First-principles data

r²SCAN+rVV10 gives a C atom (bonded to H and 2 C; one of 3 alike) of intact adsorbed MgCp2 on fluorinated (-111) facet of m-HfO2 (θ_F = 18.3 nm⁻²) (0.76 nm⁻² coverage) (remark: the surface is metastable, as it has a lower form; partly dissociated, with a bond stretched by over 18%; a bond of the surface opens) a bond distance R(C–H) of 1.08 Å, a smallest bonded C–C distance of 1.39 Å, a longest C–C bond length of 1.41 Å and a z coordinate relative to the highest non-hydrogen atom of the slab without adsorbate of 2.6 Å. r²SCAN+rVV10 predicts that a C atom (in C9H15Pt; bonded to H, 2 C and Pt, and to Pt of the surface; one of 2 alike) of the adsorbed product of the step Pt(MeCp)Me3 → C9H15Pt* + H* (Pt(MeCp)Me3 dissociates at a C-H bond of the ring's methyl) on adsorbate-free Pt(111) (0.94 nm⁻² coverage) (remark: the program warned about the relaxation's electronic state; the product may have lower forms) has a bond distance R(C–H) of 1.09 Å, a carbon–carbon bond length of 1.46 Å, a bond distance R(C–Pt) of 2.49 Å, an adsorbate–substrate bond distance d(C–Pt) of 2.30 Å and a z coordinate relative to the highest non-hydrogen atom of the slab without adsorbate of 2.3 Å. r²SCAN+rVV10 predicts that a C atom (in C2H5S; bonded to 3 H and C) of reacted EtSH (split into C3H8S (with CH3 from the slab, with no bond to the surface) and H (on O)) on α-cristobalite SiO2(101) with a surface OCH3 density of 4.9 nm⁻² (0.61 nm⁻² coverage) (remark: other products may be lower) has a bond distance R(C–H) of 1.09 Å, a carbon–carbon bond length of 1.52 Å and a z coordinate relative to the highest non-hydrogen atom of the slab without adsorbate of 1.9 Å. r²SCAN+rVV10 predicts that a C atom (bonded to 2 H, N and C; one of 4 alike) of intact adsorbed Hf(NEtMe)4 on bare cubic TaN(100), distorted (coverage 0.65 per nm²) (remark: the thin slab distorts; the surface is metastable, as it has a lower form) has a bond distance R(C–H) of 1.10 Å, a bond distance R(C–N) of 1.49 Å, a carbon–carbon bond length of 1.52 Å and a z coordinate relative to the highest non-hydrogen atom of the slab without adsorbate of 2.6 Å. r²SCAN+rVV10 gives a C atom (in C6H12NSi2; bonded to H and Si, and to 3 Ti of the surface; one of 3 alike) of reacted SiMe3(NHSiMe3) (split into C6H12NSi2 (on Ti) and 7 × H (on Ti)) on adsorbate-free Ti(0001) (0.84 nm⁻² coverage) (remark: other products may be lower) a bond distance R(C–H) of 1.11 Å, a bond distance R(C–Si) of 1.83 Å, a shortest C–Ti_surf bond distance of 2.15 Å, a d_max(C–Ti_surf) of 2.18 Å and a z coordinate relative to the highest non-hydrogen atom of the slab without adsorbate of 1.6 Å. r²SCAN+rVV10 gives a C atom (bonded to 3 H and C; one of 6 alike) of intact adsorbed W(NtBu)2(NMe2)2 on clean MgO(100) surface (0.57 nm⁻² coverage) a bond distance R(C–H) of 1.09 Å, a carbon–carbon bond length of 1.53 Å and a z coordinate relative to the highest non-hydrogen atom of the slab without adsorbate of 3.0 Å. r²SCAN+rVV10 predicts that a C atom (in C6H15InN; bonded to 2 H and 2 C) of the adsorbed product of the step O-H* + InMe2(dmp) → O-InMe(dmp)* + CH4 (dmp = 3-dimethylaminopropyl) on hydroxylated wz-ZnO(0001) (5.6 μ-OH nm⁻²) (0.92 nm⁻² coverage) (remark: the slab has an unscreened polarization field; the product may have lower forms) has a bond distance R(C–H) of 1.10 Å, a smallest bonded C–C distance of 1.52 Å, a longest C–C bond length of 1.53 Å and a z coordinate relative to the highest non-hydrogen atom of the slab without adsorbate of 1.7 Å. r²SCAN+rVV10 gives a C atom (in C5H5Co; bonded to H, 2 C and Co; one of 5 alike) of the adsorbed product of the step CoCp2 → Co(C5H5)* + C5H5* on adsorbate-free Mo(110) (0.89 nm⁻² coverage) (remark: the product may have lower forms) a bond distance R(C–H) of 1.08 Å, a smallest bonded C–C distance of 1.42 Å, a longest C–C bond length of 1.43 Å, a bond distance R(C–Co) of 2.09 Å and a z coordinate relative to the highest non-hydrogen atom of the slab without adsorbate of 3.5 Å. r²SCAN+rVV10 predicts that a C atom (in C6H16NSi; bonded to H, N and 2 C; one of 2 alike) of the adsorbed product of the step SiH3* → SiH2* + H* (earlier: SiH3(NiPr2) dissociates at its bond to NiPr2) on bare α-Al2O3 (0001) substrate (0.73 nm⁻² coverage) (remark: the product may have lower forms) has a bond distance R(C–H) of 1.09 Å, a bond distance R(C–N) of 1.51 Å, a smallest bonded C–C distance of 1.52 Å, a longest C–C bond length of 1.53 Å and a z coordinate relative to the highest non-hydrogen atom of the slab without adsorbate of 3.1 Å. r²SCAN+rVV10 predicts that a C atom (in a molecule with no bond to the surface; bonded to 3 H and C; one of 9 alike) of intact adsorbed Ta(NtBu)(NEt2)3 on NH2- and NH-covered beta-phase Si3N4(0001) (6.0 and 6.0 per nm², respectively) (0.67 nm⁻² coverage) has a bond distance R(C–H) of 1.09 Å, a carbon–carbon bond length of 1.52 Å and a z coordinate relative to the highest non-hydrogen atom of the slab without adsorbate of 2.7 Å. r²SCAN+rVV10 gives a C atom (bonded to H and 2 C; one of 4 alike) of intact adsorbed benzotriazole on hydroxylated (001) face of anatase-phase TiO2 bearing 4.7 terminal OH groups per square nanometer (0.78 nm⁻² coverage) (remark: the real surface's full reconstruction is left out) a bond distance R(C–H) of 1.08 Å, a smallest bonded C–C distance of 1.38 Å, a longest C–C bond length of 1.40 Å and a z coordinate relative to the highest non-hydrogen atom of the slab without adsorbate of 2.7 Å. r²SCAN+rVV10 predicts that a C atom (bonded to 3 H and C; one of 6 alike) of intact adsorbed SiH2(NHtBu)2 on bare Ru(0001) (coverage 0.63 per nm²) (remark: at best metastable, as a reacted form is lower) has a bond distance R(C–H) of 1.09 Å, a carbon–carbon bond length of 1.53 Å and a z coordinate relative to the highest non-hydrogen atom of the slab without adsorbate of 4.3 Å. r²SCAN+rVV10 predicts that a C atom (bonded to H and 2 C) of intact adsorbed CpH on pristine NiSi(010) in the Pnma setting with b as the smallest lattice parameter (0.89 nm⁻² coverage) (remark: the thin slab distorts; the surface is metastable, as it has a lower form) has a bond distance R(C–H) of 1.08 Å, a smallest bonded C–C distance of 1.36 Å, a longest C–C bond length of 1.50 Å and a z coordinate relative to the highest non-hydrogen atom of the slab without adsorbate of 2.1 Å. r²SCAN+rVV10 predicts that a C atom (bonded to H, 2 C and Mo, and to W of the surface; C-C 1.45 to 1.53 Å, C-Mo 2.32 Å, C-surface W 2.33 Å) of intact adsorbed Mo(C6H6)2 on bare W(110) (coverage 0.88 per nm²) (remark: partly dissociated, with a bond stretched by over 18%) has a bond distance R(C–H) of 1.09 Å and a z coordinate relative to the highest non-hydrogen atom of the slab without adsorbate of 2.4 Å. r²SCAN+rVV10 gives a C atom (in C2H5Al; bonded to 3 H and C) of the adsorbed product of the step O-H* + O-AlEt2* → (O)2AlEt* + C2H6 (earlier: AlEt3 monomer binds at O-H and loses Et as C2H6) on amorphous Ta2O5 with 4.7 OH per nm² (coverage 0.79 per nm²) (remark: one small patch, and a learned potential made the glass; the surface is metastable, as it has a lower form; the product may have lower forms) a bond distance R(C–H) of 1.09 Å, a carbon–carbon bond length of 1.54 Å and a z coordinate relative to the highest non-hydrogen atom of the slab without adsorbate of 0.0 Å. r²SCAN+rVV10 predicts that a C atom (bonded to H and 2 C; one of 2 alike) of intact adsorbed pyrrole on hydroxylated monoclinic ZrO2(-111), with 4.5 bridging OH per nm² (coverage 0.75 per nm²) has a bond distance R(C–H) of 1.08 Å, a smallest bonded C–C distance of 1.38 Å, a longest C–C bond length of 1.41 Å and a z coordinate relative to the highest non-hydrogen atom of the slab without adsorbate of 2.4 Å. r²SCAN+rVV10 gives a C atom (bonded to 2 H, O and C; one of 4 alike) of intact adsorbed Si(OEt)4 on bare C54-TiSi2(001) (coverage 0.64 per nm²) (remark: the thin slab distorts; the surface is metastable, as it has a lower form) a bond distance R(C–H) of 1.10 Å, a bond distance R(C–O) of 1.42 Å, a carbon–carbon bond length of 1.51 Å and a z coordinate relative to the highest non-hydrogen atom of the slab without adsorbate of 3.4 Å.